[r²SCAN] Y2Ga6As3N5 (space group Amm2): volume = 16.3 Å³ per atom